DFT results

When orthorhombic Co3ErP2 [Pmmn, orthorhombic] is calculated with r²SCAN, the total magnetization excluding 4f moments is 1.1 μB per formula unit, the magnetization excluding 4f moments is 0.17 T and the Fermi-level spin polarization in percent (4f moments excluded) is 13.
When cubic FeGa12Ho4 [Im-3m, cubic] is calculated with r²SCAN, the total magnetization excluding 4f moments is 1.85 μB per formula unit, the magnetization excluding 4f moments is 0.070 T and the Fermi-level spin polarization in percent (4f moments excluded) is -40.
We ran r²SCAN on tetragonal MnOPmSe2 [P4/nmm, tetragonal] (remark: 4f levels left out) and found that its total magnetization excluding 4f moments is 4 μB per formula unit, its magnetization excluding 4f moments is 0.46 T and its Fermi-level spin polarization in percent (4f moments excluded) is 100.
We ran r²SCAN on Ho5Rh3 [P63/mcm] and found that its total magnetization excluding 4f moments is 0.57 μB per formula unit, its magnetization excluding 4f moments is 0.037 T and its Fermi-level spin polarization in percent (4f moments excluded) is 10.
When monoclinic Cs2PaPr2S6 [C2/m, monoclinic] is calculated with r2SCAN+rVV10, the total magnetization excluding 4f moments is 1 μB per formula unit and the magnetization excluding 4f moments is 0.032 T.
When monoclinic B8CuO16Tb2 [P21/c, monoclinic] is calculated with r2SCAN+U, the total magnetization excluding 4f moments is 1 μB per formula unit and the magnetization excluding 4f moments is 0.044 T.